With HSE06, we obtain for trigonal TlPdGaF6 (P312) a calculated band gap Eg of 3.8 eV. With HSE06, we obtain for orthorhombic In3GeO6 (Cmc2_1) a calculated band gap Eg of 0.0 eV. With HSE06, we obtain for BaSrCu3AmO6 (P4mm) a calculated band gap Eg of 1.8 eV. Calculations on hexagonal AgIrS2 (P6_3/mmc) with HSE06 yield a calculated band gap Eg of 1.8 eV. Calculations on KAg2NpBr8 (P-1) with HSE06 yield a calculated band gap Eg of 0.5 eV. Calculations on Cs2CdBr4 (Pnma) with HSE06 yield a calculated band gap Eg of 4.5 eV. With r²SCAN, we obtain for monoclinic Ti3CoTe (P2_1/m) a calculated band gap Eg of 0.0 eV. With HSE06, we obtain for trigonal NaMgSbCl6 (P-31c) a calculated band gap Eg of 4.2 eV. Calculations on hexagonal DyAgPb (P6_3mc) with HSE06 (remark: 4f levels left out) yield a calculated band gap Eg of 0.0 eV. With r²SCAN+U, we obtain for trigonal Ac3NiGa2O9 (P-3m1) a calculated band gap Eg of 0.0 eV. With r²SCAN, we obtain for cubic Mg3Cu2Al (Fd-3m) a calculated band gap Eg of 0.0 eV. Calculations on La3YSn12 (P4/mmm) with r²SCAN yield a calculated band gap Eg of 0.0 eV. Calculations on Na2Mg2AsP (P4mm) with HSE06 yield a calculated band gap Eg of 2.1 eV. Calculations on SrAg4P2 (R-3m) with HSE06 yield a calculated band gap Eg of 0.0 eV. With r²SCAN, we obtain for rhombohedral K2HfTe3O12 (R-3m) a calculated band gap Eg of 2.4 eV. With HSE06, we obtain for tetragonal LiNiAlF6 (P4_2nm) a calculated band gap Eg of 6.6 eV. With r²SCAN, we obtain for trigonal Y3CuAu2 (P-3m1) a calculated band gap Eg of 0.0 eV. Calculations on monoclinic Na2Cr2PuS6 (C2/m) with r²SCAN yield a calculated band gap Eg of 0.7 eV. With HSE06, we obtain for C3H4ON2S (P-1) a calculated band gap Eg of 3.8 eV. Calculations on orthorhombic Co2NiGa8 (Cmmm) with r²SCAN yield a calculated band gap Eg of 0.0 eV. With HSE06, we obtain for chloraluminite (AlCl3·6H2O) a calculated band gap Eg of 6.7 eV. Calculations on hexagonal LaIr3Pt2 (P6/mmm) with HSE06 yield a calculated band gap Eg of 0.0 eV. With HSE06, we obtain for cubic LiIrCdH6 (F-43m) a calculated band gap Eg of 4.4 eV. With HSE06, we obtain for In3SbTe2 (Immm) a calculated band gap Eg of 0.0 eV.